Relaxed structures from a DFT study of interstitial O near the interface of Al2O3 on cation-terminated In0.5Ga0.5As(001)

They can include metastable forms and reference structures, such as a clean host or a free molecule. Learned potentials proposed many of the starting structures, and made any amorphous part.

A periodic cell (Al116As96Ga56H4In56O197, charge -2), relaxed in HSE06:
525
Lattice="11.849 11.7451 0 -11.849 11.7451 0 0.4268 0.5867 31.418" pbc="T T T"
In 0.48 11.872 0.012
Ga -2.762 3.102 0.076
In -5.347 5.631 0.051
O 7.851 10.532 0.133
In -11.335 11.814 0.098
Ga 2.682 15.037 0.23
Ga 2.71 3.261 0.262
In -0.452 6.593 0.309
O -4.287 10.224 0.251
In -0.507 18.206 0.311
In -5.734 11.696 0.459
In 6.136 11.758 0.46
Ga 2.922 9.149 0.836
Ga 8.943 9.197 0.838
Ga -8.955 9.106 0.87
Ga -2.965 9.167 0.914
As 4.419 4.708 1.526
As 4.388 16.478 1.544
As -1.768 16.362 1.635
As -1.581 4.662 1.674
As 7.652 13.514 1.656
As 1.543 7.461 1.836
As -1.345 10.74 1.824
As 1.648 13.415 1.823
As -4.287 13.46 1.754
As -4.316 19.116 1.75
As 1.519 19.148 1.817
As -4.326 7.343 1.858
As 10.539 10.72 1.867
As -10.138 13.372 1.853
As -7.46 10.579 2.027
As 4.43 10.603 2.023
In -0.021 15.018 3.047
In 0.068 3.182 3.117
In -5.918 14.997 3.121
In 5.932 14.987 3.069
Ga 3.116 6.066 3.178
Ga -2.837 12.054 3.232
Ga 9.034 12.068 3.221
Ga 3.09 17.817 3.212
Ga -2.939 5.985 3.309
In -5.855 8.939 3.279
In 6.018 8.913 3.25
In 0.05 9.124 3.283
Ga -2.873 17.798 3.263
In 0.094 20.816 3.299
Ga -8.831 12.045 3.432
Ga 2.984 12.092 3.377
As 1.704 4.606 4.633
As -4.212 10.485 4.65
As 7.637 10.502 4.624
As 1.675 16.338 4.628
As -1.525 1.808 4.716
As -4.324 4.556 4.736
As -1.531 7.549 4.688
As 4.352 7.576 4.731
As -7.385 13.523 4.749
As 4.46 13.529 4.713
As -1.529 13.567 4.694
As -4.304 16.371 4.709
As -1.536 19.335 4.72
As -10.173 10.504 4.812
As 1.676 10.524 4.781
As 4.344 19.321 4.754
In 0.119 6.105 6.109
In -5.797 11.964 6.132
In 6.037 11.97 6.108
In 0.041 12.051 6.136
In 0.112 17.849 6.107
In 0.049 0.285 6.163
Ga -2.909 3.177 6.216
Ga 3.046 3.198 6.18
In -5.863 6.111 6.165
In 5.993 6.119 6.164
Ga -2.884 9.038 6.152
Ga 3.032 9.067 6.217
Ga 8.969 9.074 6.162
Ga -2.916 14.942 6.179
Ga 3.037 14.951 6.159
Ga -8.814 9.054 6.251
As 1.669 1.732 7.643
As -1.504 4.672 7.622
As -4.262 7.591 7.633
As 1.662 7.579 7.648
As 7.585 7.613 7.631
As -1.526 10.539 7.612
As 4.429 10.549 7.634
As 10.317 10.55 7.641
As 1.671 13.476 7.63
As -1.513 16.42 7.617
As 4.398 4.671 7.653
As -7.417 10.547 7.652
As -4.25 13.446 7.653
As 7.589 13.428 7.659
As 4.393 16.407 7.651
As 1.653 19.314 7.663
In 0.072 3.199 9.105
Ga -2.868 6.139 9.084
Ga 3.04 6.13 9.109
In -5.845 9.064 9.112
In 0.055 9.071 9.079
In 5.998 9.072 9.11
Ga -8.802 12.013 9.1
Ga -2.875 11.988 9.108
Ga 3.043 12.013 9.088
Ga 8.967 11.991 9.13
In -5.844 14.94 9.094
In 0.07 14.946 9.091
In 6.001 14.938 9.094
Ga -2.871 17.892 9.076
Ga 3.04 17.869 9.113
In 0.054 20.811 9.091
As 1.652 10.543 10.545
As -4.238 4.679 10.555
As 1.652 4.693 10.574
As -1.51 7.593 10.579
As 4.416 7.581 10.581
As -10.199 10.544 10.552
As -4.241 10.522 10.583
As 7.599 10.521 10.593
As -7.444 13.49 10.575
As -1.505 13.464 10.58
As 4.404 13.484 10.571
As 10.34 13.469 10.592
As -4.238 16.43 10.553
As 1.652 16.43 10.573
As -1.516 19.336 10.584
As 4.418 19.321 10.583
Ga -2.864 3.233 12.023
Ga 3.026 3.231 12.008
Ga -2.888 9.038 12.042
Ga 3 9.047 11.98
Ga 8.956 9.037 12.045
In -5.805 12.047 12.02
In 6.039 12.05 12.027
Ga -2.863 14.975 12.014
Ga 3.029 14.972 12.006
Ga 3.003 20.791 11.979
In -5.801 6.144 12.067
In 6.044 6.144 12.065
In 0.087 6.153 12.082
In 0.087 12 12.064
In 11.934 12 12.07
In 0.088 17.893 12.079
As -7.455 10.52 13.366
As 4.391 10.518 13.369
As 1.647 1.818 13.492
As -1.494 4.661 13.55
As 4.411 4.669 13.491
As -1.533 10.498 13.502
As 10.312 10.497 13.504
As -4.228 13.555 13.492
As 1.652 13.557 13.489
As 7.62 13.556 13.495
As -1.489 16.398 13.546
As 4.417 16.41 13.489
As -4.202 7.582 13.585
As 1.659 7.65 13.559
As -4.206 19.326 13.586
As 1.662 19.39 13.555
Ga -8.776 12.028 14.769
Ga 3.074 12.025 14.774
Ga 3.05 6.131 14.948
In -5.86 9.15 14.886
In 5.984 9.146 14.888
Ga -2.86 12.046 14.901
Ga 8.985 12.046 14.901
Ga 3.059 17.876 14.943
In -5.881 14.952 14.995
In 5.977 14.957 15.002
In 0.081 3.238 15.092
Ga -2.827 6.079 15.084
In -0.038 9.014 15.064
In 0.091 14.977 15.089
Ga -2.828 17.816 15.073
In -0.037 20.754 15.055
As -10.257 10.719 16.224
As 1.594 10.722 16.233
As -4.403 10.778 16.311
As 7.446 10.772 16.311
As -7.34 13.242 16.34
As 4.527 13.234 16.337
As 4.499 7.583 16.385
As 4.507 19.329 16.382
As 1.748 4.726 16.499
As -1.47 13.357 16.487
As 10.369 13.36 16.488
As -4.216 16.301 16.524
As 7.636 16.305 16.538
As 1.769 16.459 16.49
As -1.456 7.463 16.687
As -1.454 19.2 16.676
Ga 2.901 9.073 17.424
Ga 2.902 20.817 17.414
Ga -3.088 9.133 17.506
Ga 8.764 9.124 17.497
Ga -8.786 14.678 17.635
Ga 3.098 14.674 17.636
In -5.429 6.473 17.81
In 6.416 6.465 17.797
In 0.415 0.524 18.014
In 0.422 12.274 18.029
Ga -2.972 14.591 17.992
Ga 8.873 14.584 18.012
O 1.533 8.027 18.172
O 1.54 19.76 18.164
In 0.495 6.221 18.327
In -5.753 12.161 18.286
In 6.104 12.153 18.291
In 0.499 17.955 18.298
O -4.464 8.187 18.401
O 7.391 8.174 18.393
O 1.615 2.151 18.593
O 1.646 13.893 18.581
O -3.987 13.261 18.906
O 7.863 13.252 18.935
O -7.52 15.112 18.942
O 4.367 15.101 18.947
H -2.206 3.728 19.028
H -2.2 15.491 18.999
O -9.009 10.034 19.089
O 2.848 10.036 19.1
O -3.074 10.183 19.12
O 8.775 10.174 19.116
O 3.368 6.05 19.524
O 3.421 17.791 19.515
Al 1.378 9.015 19.607
O -7.496 12.472 19.585
O 4.373 12.464 19.6
Al 1.384 20.741 19.6
O -6.098 10.282 19.669
O 5.762 10.276 19.674
O 0.723 4.648 19.773
Al 4.576 4.868 19.794
Al -4.602 9.328 19.77
Al 7.249 9.312 19.76
O -0.32 9.361 19.846
O 0.765 16.4 19.756
Al 4.618 16.601 19.8
O -5.781 17.603 19.78
O 6.109 17.592 19.797
O -0.155 11.782 19.946
O 11.662 11.798 19.931
O -0.306 21.115 19.85
Al 1.165 2.984 20.083
Al -1.624 10.666 20.133
Al 10.217 10.659 20.13
Al -7.785 10.815 20.141
Al 1.197 14.732 20.066
Al 4.076 10.808 20.154
O -0.042 6.981 20.47
O -0.023 18.73 20.458
Al -7.452 14.022 20.567
Al 4.421 14.011 20.581
Al -3.799 13.245 20.728
O -0.361 2.526 20.842
Al 8.049 13.242 20.759
O -0.346 14.267 20.773
O -5.548 13.981 20.863
O 6.318 13.976 20.902
Al 3.113 6.836 21.015
O 2.288 8.345 20.962
Al 3.146 18.578 20.999
O 2.311 20.084 20.952
O 2.619 2.959 21.09
O 9.606 12.248 21.117
O -2.234 12.257 21.089
O 2.648 14.705 21.08
O -4.62 8.233 21.198
O 7.224 8.226 21.191
Al 0.5 17.286 21.242
Al 0.472 5.538 21.259
Al -0.808 8.369 21.349
Al -0.804 20.105 21.336
Al -5.602 6.729 21.369
Al 6.218 6.734 21.354
O -2.23 9.561 21.407
O -7.075 15.791 21.368
O 4.799 15.786 21.381
O -2.228 21.292 21.399
O -3.246 14.875 21.452
O 8.608 14.859 21.511
Al -0.378 12.623 21.636
Al 11.452 12.605 21.625
O -8.633 10.647 21.79
O 3.239 10.63 21.804
O -4.477 11.939 21.857
O 7.388 11.95 21.927
Al -1.515 15.049 21.895
Al -5.116 15.46 21.881
Al 6.754 15.453 21.921
Al -1.52 3.31 21.974
O 2.137 5.678 21.992
O 4.576 6.947 21.981
O 2.164 17.428 21.979
O 4.599 18.69 21.983
O -7.514 12.96 22.146
O 4.357 12.949 22.163
O -0.854 16.671 22.212
O -0.865 4.938 22.255
O -4.895 17.206 22.34
Al 3.083 4.106 22.442
O -10.576 12.696 22.379
O 1.311 12.691 22.366
Al 3.115 15.855 22.432
O 6.975 17.2 22.367
O -1.912 7.417 22.48
Al -3.317 8.577 22.503
O 0.368 9.081 22.524
Al 2.179 9.272 22.486
O -1.913 19.151 22.457
Al -3.316 20.309 22.49
O 0.38 20.802 22.52
Al 2.196 21.014 22.471
Al -5.828 12.848 22.564
Al 6.031 12.85 22.621
Al -2.828 11.513 22.775
Al 9.025 11.505 22.811
Al -8.949 12.14 22.801
Al 2.923 12.117 22.812
O 10.91 11.441 23.004
O -0.941 11.459 23.011
O -0.76 14.073 23.178
O -0.81 2.346 23.28
O -5.321 14.461 23.314
O 6.569 14.45 23.36
Al -1.537 6.068 23.525
Al -1.537 17.789 23.48
O 1.629 3.77 23.616
O 2.908 8.108 23.633
O 1.657 15.514 23.585
O 2.936 19.866 23.622
O 4.185 4.771 23.692
O -3.271 9.995 23.654
O 8.594 9.971 23.661
O 4.205 16.52 23.692
Al 1.065 2.079 23.797
Al 3.839 6.576 23.83
O -4.193 7.707 23.834
O 7.648 7.704 23.824
Al -0.035 10.23 23.846
O -2.971 13.011 23.795
Al 1.118 13.823 23.773
Al 3.853 18.324 23.807
Al -0.004 21.974 23.811
O 8.893 12.91 23.962
Al -4.567 17.756 24.037
Al -4.533 6.011 24.061
O 1.823 10.337 24.072
O 1.826 22.079 24.062
O -2.879 16.946 24.211
O -2.862 5.193 24.26
O -5.614 12.211 24.306
O -9.035 13.049 24.342
O 2.857 13.049 24.343
O 6.23 12.216 24.38
O -0.063 18.115 24.427
O -0.073 6.381 24.479
Al -4.464 13.538 24.52
Al 7.389 13.534 24.597
Al 1.207 5.135 24.746
O 5.334 6.842 24.713
Al 1.22 16.865 24.713
O 5.333 18.565 24.731
Al -1.481 13.451 24.8
Al 10.338 13.454 24.942
Al 8.222 8.944 25.096
Al -3.611 8.972 25.109
Al 2.426 8.98 25.102
Al 2.446 20.729 25.091
O 0.271 1.468 25.246
O -0.807 9.553 25.246
O 0.3 13.246 25.205
Al -6.775 16.356 25.223
Al 5.074 16.432 25.248
O -5.024 16.532 25.219
O 2.665 17.704 25.226
O -0.795 21.312 25.23
O 2.662 5.956 25.252
O 6.834 16.549 25.259
O -5.456 9.557 25.366
O 6.403 9.557 25.414
O -2.372 7.58 25.593
O -2.341 19.309 25.554
O -1.554 15.13 25.725
Al -3.26 15.891 25.668
Al -0.412 19.524 25.706
O -1.577 3.384 25.832
Al -3.281 4.176 25.751
Al -0.441 7.831 25.767
Al -5.749 11.243 25.79
Al -6.396 8.175 25.894
Al 5.446 8.163 25.905
Al 6.132 11.242 25.863
Al -8.129 13.181 25.872
Al 3.733 13.232 25.881
O -7.2 14.745 25.934
O -2.086 12.267 26.028
O -3.971 14.277 25.973
O 7.883 14.28 26.049
O 4.652 14.805 25.964
O 1.291 8.318 26.236
O 3.772 8.754 26.203
O 1.281 20.075 26.201
O 3.769 20.483 26.205
O 1.075 4.311 26.319
O 9.782 12.262 26.308
O 1.077 16.052 26.28
O -7.269 11.761 26.453
O 4.633 11.843 26.534
O -3.243 9.741 26.696
O 8.642 9.699 26.69
Al 10.325 10.511 26.701
Al 0.775 1.052 26.845
Al 0.755 12.809 26.823
O 4.558 5.332 26.87
Al -1.637 10.668 26.879
O 4.552 17.138 26.9
Al 2.661 5.096 27.028
O 0.245 11.198 27.043
Al 2.644 16.859 27
O -0.674 18.331 27.05
Al -0.38 3.677 27.12
O -0.707 6.592 27.097
Al -2.478 6.712 27.118
O 6.627 7.444 27.068
O -5.263 7.52 27.115
O -4.88 12.074 27.115
O -9.416 13.201 27.127
O 2.426 13.227 27.107
Al -0.386 15.381 27.071
Al -2.438 18.382 27.055
O 0.274 22.928 27.066
O 6.995 12.055 27.226
Al -3.315 12.984 27.216
O -3.091 16.767 27.231
O -3.131 5.096 27.291
Al 8.49 13.064 27.403
Al 2.659 8.081 27.587
Al 2.654 19.847 27.592
Al -6.965 15.364 27.7
Al 4.87 15.45 27.736
O -0.258 2.068 27.89
O -0.289 13.793 27.859
O 1.959 6.445 27.987
Al 7.692 8.821 28.037
O 1.961 18.213 27.955
Al 5.648 6.291 28.097
Al -4.162 8.99 28.093
Al 5.617 18.126 28.143
O 3.149 3.782 28.2
O -0.927 9.39 28.2
O 3.123 15.567 28.187
O -0.971 21.182 28.199
O 4.228 7.525 28.38
O -2.39 11.824 28.361
Al -6.298 12.056 28.381
Al 5.46 12.163 28.354
O -6.891 13.79 28.42
O -3.059 14.321 28.414
O -5.557 16.313 28.4
Al 0.306 17.955 28.437
O 4.198 19.335 28.433
Al 0.296 6.221 28.468
O -2.994 7.545 28.524
O 6.132 9.628 28.491
O -5.781 9.777 28.477
O 4.946 13.876 28.463
O 8.683 14.453 28.534
O 6.248 16.413 28.501
O -2.943 19.192 28.475
Al 0.449 10.379 28.557
Al -3.838 15.858 28.636
O -0.024 16.244 28.635
Al 0.424 22.132 28.601
O -0.04 4.497 28.708
O 2.053 9.527 28.653
Al 3.119 13.702 28.733
Al 7.981 16.01 28.744
O 2.021 21.278 28.672
Al -8.702 13.649 28.755
O 9.279 12.106 28.872
O 3.78 11.903 29.123
O -8.038 11.869 29.157
Al -1.284 13.011 29.261
Al 10.688 13.077 29.265
Al -6.611 8.592 29.449
Al -1.821 8.531 29.482
Al 5.246 8.485 29.454
O 8.529 9.523 29.483
O -3.262 9.687 29.494
Al -1.796 20.201 29.457
O -0.355 7.192 29.716
Al 3.095 10.475 29.746
O 0.007 11.697 29.69
O -0.355 18.924 29.684
O -0.022 23.464 29.733
O 6.203 6.997 29.765
O -5.644 7.139 29.786
Al -8.77 10.462 29.771
Al 8.104 11.158 29.783
O 6.548 12.03 29.83
O -5.158 12.111 29.807
O 1.763 2.082 29.907
Al -3.48 11.397 29.914
O 1.81 13.888 29.913
Al 0.693 3.501 30.022
Al 0.708 15.299 29.983
O -3.58 16.173 30.396
O -3.539 4.756 30.468
O -0.764 14.442 30.522
O -0.928 2.65 30.557
O 4.213 9.339 30.575
O -7.646 9.361 30.613
O -2.549 12.823 30.588
H -7.681 14.919 30.71
H 4.204 14.991 30.725
O 1.562 16.423 31.026
O 1.539 4.581 31.095
Ga -2.578 14.635 31.121
O -1.453 8.725 31.242
O -9.679 10.753 31.243
O 2.207 10.8 31.228
O -1.402 20.486 31.194
In -4.808 17.763 31.398
